Computed values

crystal	symmetry	system	method	remark	result
pristine cobalt (0001) substrate	-	O atom (bonded to H and O, and to Co of the surface) of intact adsorbed H2O2, at a coverage of 1.19/nm²	RPBE ΔSCF on r2SCAN+rVV10 geometries	at best metastable, as a reacted form is lower	O 1s core-level binding energy (CLBE, Fermi-level reference, aligned to one measured peak) 532.79 eV
Ta4N3 (tantalum nitride)	I4/mmm	Ru dopant on a Ta site (Ru_Ta), rocksalt superstructure with ordered vacancies, minimum over the inequivalent sites	r2SCAN	-	QTAIM atomic charge q(Ru) 0.23 e; μ(Ru) 0 μ_B; Ω_rel -2.4 Å³; shortest Ru-N interatomic distance 2.11 Å
GeS2 glass	-	reaction S-S + HCl → S-Cl + H-S of one molecule with one S-S bond, representative 2.06 Å S–S bond, attacked S with 1 S + 1 Ge neighbours, leaving S with 1 S + 1 Ge at 94° to the bond	r2SCAN+rVV10	barely checked against measurements; a learned potential made the glass; probably about 0.2 eV too low, to judge by coupled cluster on molecules	transition state energy E_TS (referenced to the free gas and pristine glass) 1.63 eV; activation barrier ΔE‡ referenced to the molecule's most stable precursor state at the bond 1.96 eV
amorphous 2:3:1 indium-gallium-zinc oxide	-	O atom (bonded to 4 In; 3.49 Å from the defect) at interstitial H (charge -1; as H on metal; nearest metals In at 1.8 Å, In at 2.1 Å, Ga at 2.7 Å, Ga at 2.8 Å and In at 3.2 Å)	r2SCAN	not checked against measurements; a learned potential made the glass; the structure isn't a minimum in HSE06; usually not the lowest form at this charge; includes a lasting rearrangement of the glass; without the cell's charged background, about 0.2 eV higher per unit of positive charge; with the core hole its sign may differ	initial-state contribution to the O 1s binding energy shift from the average over O atoms in the defect-free film 0.16 eV; initial-state O 1s core-level binding energy shift relative to the same atom in the defect-free structure 0.10 eV
α-cristobalite SiO2(101) slab with single (Q3) silanols at a coverage of 4.9 nm⁻²	-	surface O atom (bonded to H and Si, and to Cu of the adsorbate; 0.1 Å above the adsorbate-free surface's top heavy atom) beside the adsorbed product of the step O-Cu(hfac)* + HCOOH → O-Cu(O2CH)* + Hhfac (earlier: Cu(hfac)2 binds at O-H and loses hfac as Hhfac), at a coverage of 0.61/nm²	HSE06 ΔSCF on r2SCAN+rVV10 geometries	its lab check passed, but had no case like this; the product may have lower forms	O 1s binding energy (referenced to the vacuum level of the adsorbate-free surface, calibrated to one measured line) 539.67 eV; XPS chemical shift of O 1s from the substrate component 1.72 eV
interstitial Sb in amorphous Ni55W45	-	seeded in the largest open-volume sites and relaxed, site-averaged	PBEsol on r2SCAN geometries	not checked against measurements; a learned potential made the glass	solution energy with respect to elemental bulk Sb 0.65 eV; solution energy at the saddle point of the lowest-barrier hop, relative to bulk Sb 2.54 eV
amorphous ternary oxide containing indium and zinc in a mole ratio of 1 to 1	-	In atom (neighbours O at 2.12, 2.25, 2.26, 2.30 and 2.33 Å; H at 1.79 Å; nearest metal In at 3.15 Å; 1.79 Å from the defect) at interstitial H (charge -1; as H on metal; nearest metals In at 1.8 Å, Zn at 2.6 Å, In at 3.1 Å, Zn at 3.1 Å and Zn at 3.1 Å)	r2SCAN	not checked against measurements; a learned potential made the glass; usually not the lowest form at this charge; without the cell's charged background, about 0.2 eV higher per unit of positive charge; with the core hole its sign may differ	initial-state contribution to the In 1s binding energy shift from the average over In atoms in the defect-free film -0.29 eV; initial-state In 1s core-level binding energy shift relative to the same atom in the defect-free structure -0.53 eV
isolated Mn adatom on Cu(110) under 3% biaxial tensile strain	-	-	RPBE	the same calculation in r2SCAN+rVV10 missed its lab check on metal adatoms; the adatom is metastable, as it's lower once it enters or rearranges the surface	adsorption energy referenced to the isolated gas-phase atom (negative if bound) -2.537 eV
amorphous In-Ga-Zn oxide (In:Ga:Zn = 1:2:1)	-	O atom (neighbours Ga at 1.85 Å (which has 4 O), Ga at 2.08 Å (5 O), In at 2.12 Å (5 O); 2.16 Å from the defect) at an O vacancy (charge +2; the missing O was bonded to 1 In and 3 Ga; nearest metals In at 2.0 Å, Ga at 2.3 Å, Ga at 2.3 Å, Ga at 2.6 Å and Ga at 3.4 Å), 1 eV broadening, energy scale calibrated to ZnO's measured peak	LAK with a full core hole on r2SCAN geometries	not checked against measurements; a learned potential made the glass; includes a lasting rearrangement of the glass	oxygen K-edge photoabsorption cross section at peak 1 of 3 0.98 Mb; σ_peak (O K-edge, 2nd of 3 peaks) 0.90 Mb; photoabsorption cross-section σ at the 3rd of 3 O K-edge peaks 0.40 Mb
InAs (indium arsenide)	-	Mn dopant on an In site (Mn_In), within the relaxation time approximation at 300 K, 1 × 10^20 defects per cm^3, each with charge -1 and 5 unpaired electrons, no scattering by free carriers	r2SCAN + T-matrix and Boltzmann transport	this method missed its lab check on dopants that give free carriers; the defect's scattering is probably a little low; leaves out scattering by the defect's spin or reorientation; the change in the bonds probably reaches beyond the atoms calculated; the host's gap nearly or wholly closes in this functional	frequency at which the cumulative κ_L reaches 50% of its total 1.0 THz; MFP below which phonons contribute 50% of the lattice thermal conductivity 380 nm
Ru(0001) covered by a quarter monolayer of hcp-hollow O in a (2×2) structure	-	band of the skeletal bend at CH bonded to two C and Ru (mixed with the antisymmetric Ru-C stretch of CH bonded to two C and Ru; 3 modes per cell) at the reacting site after the step RuCp2 → C10H9Ru* + H* (RuCp2 dissociates at a C-H bond of a ring), supercell cross-section 1.0 nm²	rev-vdW-DF2	not checked against measurements; the product may have lower forms	infrared band strength per cell for out-of-plane polarisation 0.3 km/mol
monoclinic ZrO2	-	Cl–Mg defect pair (Cl_O–Mg_Zr), charge 0, spin 1/2, on the O site with 3 Zr at a mean 2.09 Å, about C1 symmetry, nucleus: O with 2 Zr at 2.14 to 2.15 Å and 1 Mg at 2.33 Å, with the most spin	HSE06	this charge is never the stable one	smallest-magnitude principal value of the ¹⁷O hyperfine tensor 72.1 MHz; ¹⁷O principal hyperfine coupling constant (middle by magnitude) 72.6 MHz; ¹⁷O principal hyperfine coupling constant (largest in magnitude) -284 MHz; core-polarization contribution to the ¹⁷O isotropic hyperfine coupling constant 102 MHz
AlN(10-10) with NH2 and H coadsorbed one per site on all first-layer Al and N atoms respectively	-	band of the rock of NH2 bonded to Al (mixed with the Al-N stretch of NH2 bonded to Al; the lower in wavenumber of 2 such; 2 modes per cell) at the reacting site before the step N-H* + N-Hf(NH2)3* → (N)2Hf(NH2)2* + NH3 (earlier: HfCl4 binds at N-H and loses Cl as HCl, then NH3 replaces the grafted group's Cl with NH2, releasing HCl (three times)), supercell cross-section 0.9 nm²	PBEsol	another conformer than in r2SCAN+rVV10	intensity-weighted average harmonic wavenumber 682 1/cm
amorphous ternary oxide containing gallium and zinc in a mole ratio of 1 to 1	-	O atom (bonded to 1 Ga and 2 Zn; to 1 Ga and 3 Zn without the defect; 2.85 Å from the defect) at an O vacancy holding one H (charge -1; as H on metal; the missing O was bonded to 1 Ga and 2 Zn; nearest metals Zn at 1.5 Å, Zn at 2.1 Å, Ga at 2.7 Å, Ga at 2.9 Å and Ga at 3.4 Å)	r2SCAN	not checked against measurements; a learned potential made the glass; metals trap two of the electrons; without the cell's charged background, about 0.2 eV higher per unit of positive charge; with the core hole its sign may differ	initial-state contribution to the O 1s binding energy shift from the average over O atoms in the defect-free film -0.31 eV; initial-state O 1s core-level binding energy shift relative to the same atom in the defect-free structure -0.40 eV
GaAs(110) with OH and H coadsorbed one per site on all first-layer Ga and As atoms respectively	-	gain peak (mostly the O-H stretch of hydrogen-bonded OH bonded to Ga) in the infrared difference spectrum (after less before, reacting groups only, field normal to the surface, 20 cm-1 line width) of the step O-H* + MoO2Cl2 → O-MoO2Cl* + HCl, supercell cross-section 1.4 nm²	r2SCAN+rVV10	not checked against measurements; the product may have lower forms	ΔI_IR gained per cell (equal-height single line) 59 km/mol
polar orthorhombic (Pca21) Hf0.5Zr0.5O2 with Zn on 3.12% of the cation sites and compensating vacancies on 1.56% of the O sites	-	(001) film, -2% biaxial strain, Zr16Hf15ZnO63 SQS cell, homogeneous polarization switching with polar and spacer layers interchanged	LDA	the same calculation in r2SCAN+rVV10 missed its lab check; real films switch at far lower fields	ideal coercive field from the steepest point of the switching energy profile, forward 11.2 MV/cm; intrinsic E_c from the steepest slope of the path (backward) 9.7 MV/cm
aqueous [Ru(NO3)2(OH)(H2O)3]	-	octahedral, doublet, ligand bound by 2 O; ligand, in any protonation state: nitrate	ωB97M-V/SMD//B3LYP-D4 with 12 explicit outer waters	-	Σq_IAO(outer H2O) 0.15 e
wurtzite Zn0.67Mg0.33O with Ga on 8.33% of the cation sites and compensating vacancies on 4.17% of the cation sites	-	stress-free, one quasi-random Zn26Mg16Ga4O48 cell	r2SCAN+rVV10	-	crystal density 4.677 g/cm³; effective frequency of polar phonons polarized perpendicular to c 430 1/cm; effective polar phonon frequency (∥ c) 369 1/cm
fluorinated (-111)-oriented slab of monoclinic ZrO2 with 18.0 × 10¹⁴ fluorine atoms per cm²	-	reaction Zr(acnac)2* + F* + Hacnac(g) → Zr(acnac)3* + HF(g) (acnac = 4-iminopent-2-en-2-olate) at a top Zr atom (originally bonded to 6 F; already out on the surface, 6.4 Å from its lattice site), on a reconstructed surface, cell area 1.33 nm²	RPBE//r2SCAN+rVV10	not checked against measurements; crowded by its periodic images; includes a rearrangement of the surface; the last uptake includes an O atom's return to its site; the surface has many rebuilt forms, and lower ones may exist; the surface is metastable, as it has a lower form	energy of reaction for ligand uptake 1.91 eV
amorphous Si2N2O with 1.7 × 10¹⁴ NH2/cm², 3.4 × 10¹⁴ OH/cm² and 3.4 × 10¹⁴ NH/cm²	-	etch step (*N)(*O)2Si(NH2) + HF(g) → (*N)(*O)2SiF + NH3(g) (HF replacing NH2, with a neighbouring group of the surface as the proton's relay), reacting Si: initial d(Si-O) = 1.63, 1.64 Å, d(Si-N) = 1.71, 1.72 Å, 1.71 Å bond broken, 1.18 nm² supercell	r2SCAN+rVV10	one patch of a glass that a learned potential made; one site of one small amorphous model; the surface is metastable, as it has a lower form	E_HOMO (slab, before reaction, vs. vacuum) -5.58 eV; lowest unoccupied level of the slab relative to the vacuum level before reaction -1.15 eV
fluorine adatom defect on an unsupported 2H-WSe2 monolayer with 4% in-plane biaxial tensile strain	-	-	HSE06	-	highest thermodynamically stable charge state 1 e; minimum stable defect charge q_min -1 e
TiC (titanium carbide)	Fm-3m	vacancy-mediated migration of Os, substitutional on the Ti site, paired with V_Ti	optB86b-vdW on r2SCAN geometries	not checked against measurements; a lower path may be missing; activation energies built on it missed their lab check	activation energy for migration in three dimensions 6.23 eV; energy of the highest solute–vacancy exchange transition state above the lowest-energy solute–vacancy pair 6.23 eV
amorphous ternary oxide containing indium and gallium in a mole ratio of 1 to 5	-	Ga atom (bonded to 4 O; to 5 O without the defect; 3.97 Å from the defect) at an O vacancy (charge +2; the missing O was bonded to 3 Ga; nearest metals Ga at 2.1 Å, Ga at 2.4 Å, Ga at 3.0 Å, Ga at 3.1 Å and Ga at 3.6 Å)	r2SCAN	such values missed their lab check; a learned potential made the glass; includes a lasting rearrangement of the glass	⁷¹Ga quadrupolar coupling constant C_Q 26.7 MHz; asymmetry η_Q of the quadrupole coupling tensor 0.47
amorphous 4:1:1 indium-gallium-zinc oxide	-	Zn atom (bonded to 5 O; to 6 O without the defect; 3.91 Å from the defect) at an O vacancy (charge +2; the missing O was bonded to 4 In; nearest metals In at 2.0 Å, In at 2.3 Å, In at 2.5 Å, In at 2.6 Å and In at 3.1 Å)	r2SCAN	such values missed their lab check; a learned potential made the glass; includes a lasting rearrangement of the glass	QCC C_Q for Zn-67 9.2 MHz; asymmetry η_Q of the quadrupole coupling tensor 0.86
cubic BN	-	Si–vacancy defect pair (Si_B–V_N), most favourable atomic arrangement for each defect charge	HSE06	not checked against measurements	lowest principal value of the defect elastic dipole, q = +2, Fermi energy at the valence-band maximum (expansion positive) 3.0 eV; elastic dipole P_mid (intermediate eigenvalue, positive for outward expansion of the crystal), charge +2, E_F = VBM 17.4 eV; largest elastic dipole eigenvalue at charge +2, Fermi energy at the valence-band maximum (positive if the lattice expands) 17.4 eV
pseudomorphic Al0.25Ga0.75N on GaN(0001)	-	Ga atom (bonded to 3 N at 1.94 Å; 2.0 Å from the defect's centre; 4.2 Å into the Al0.25Ga0.75N from the interface at the Ga face (0001) of GaN) at an N vacancy (charge +1; 3.5 Å into the Al0.25Ga0.75N from the interface at the Ga face (0001) of GaN) in a stack	PBEsol ΔSCF on HSE06 geometries	atoms' shifts narrowly missed their lab check; one small model of the interface; the alloy is an ordered stand-in	change in the same atom's Ga 2p binding energy on introducing the defect 0.46 eV; Ga 2p initial-state shift referenced to the same atom without the defect 0.87 eV; final-state component of the Ga 2p CLS vs. the same atom in the defect-free cell -0.41 eV
the aqueous cleavage of the Si-O bond of Si(CH3)(OH)2-OSiH3 (a cluster model of a low-k organosilicate) by F⁻	-	2 further explicit waters, etchant at 1 mol/L, associative path	ωB97M-V/SMD//B3LYP-D4	this method missed its lab check	Δ‡G at 25 °C (greatest increase from the reactants or any preceding local minimum) 47.7 kJ/mol; log10 k (Eyring, per bond, k in s⁻¹, 25 °C, 1 M etchant) 4.4; log k_2 (Eyring, per bond, k_2 in M⁻¹ s⁻¹, 25 °C, infinite dilution) 4.4
the gas-phase protolysis Al(CH3)2Cl + HN(CH3)2 → Al(N(CH3)2)(CH3)Cl + CH4	-	-	ωB97X-D3(BJ)	-	activation entropy at 298 K and 1 bar relative to the separated reactants on the singlet surface -173.4 J/(mol K); ΔZPE‡ (singlet, relative to separated reactants) -5.2 kJ/mol
β-Si3N4	P63/m	C dopant on a Si site (C_Si), net spin moment: 0 μB for charge 0, 1 μB for charge -1	HISS	one charge is never the lowest (negative U); such values missed their lab check	structural relaxation energy of the q = 0 state from the atomic positions of the q = -1 state 1.81 eV; electron–phonon coupling strength (Huang–Rhys factor) in charge state 0, from the geometry of charge state -1 22; accepting-mode phonon energy ħΩ for charge state 0, along the 0/-1 configuration coordinate 78 meV; structural relaxation energy of the q = -1 state from the atomic positions of the q = 0 state 2.04 eV; electron–phonon coupling strength (Huang–Rhys factor) in charge state -1, from the geometry of charge state 0 43; accepting-mode phonon energy ħΩ for charge state -1, along the 0/-1 configuration coordinate 44 meV
the reaction CH2CHCH2* → CH2CHCH* + H* on Al-terminated Ni2Al3(10-11)	-	-	harmonic transition-state theory on rev-vdW-DF2	this method missed its lab check on barriers	log10 of the forward rate constant in s⁻¹ at 200 °C 1.0; log10 of the forward rate constant in s⁻¹ at 300 °C 3.2; log10 of the forward rate constant in s⁻¹ at 400 °C 4.8; log10(k_rev/s⁻¹) at 300 °C, per site at unit coverages 3.4
out-diffusion of O at the C54-TiSi2(131) surface terminated by both Si and Ti	-	a < b < c setting, O coverage 1.4 nm⁻², outward, lowest-energy site ≤ 2.15 Å deep → lowest-energy surface site	BEEF-vdW on rescaled rev-vdW-DF2 geometries	not checked against measurements; run without spin, though it may be magnetic	overall energy barrier without zero-point correction 0.09 eV
amorphous ternary oxide containing indium and gallium in a mole ratio of 3 to 1	-	O atom (bonded to 2 In and 1 Ga; to 3 In and 1 Ga without the defect; 3.00 Å from the defect) at interstitial H (charge -1; as a hydroxyl; nearest metals Ga at 2.3 Å, Ga at 2.4 Å, In at 2.8 Å, In at 3.0 Å and In at 3.1 Å)	r2SCAN	not checked against measurements; a learned potential made the glass; it may ionize in a larger cell; metals trap two of the electrons, and in HSE06 such forms are almost never as stable as charge +1; without the cell's charged background, about 0.2 eV higher per unit of positive charge; with the core hole its sign may differ	initial-state contribution to the O 1s binding energy shift from the average over O atoms in the defect-free film -0.42 eV; initial-state O 1s core-level binding energy shift relative to the same atom in the defect-free structure -0.17 eV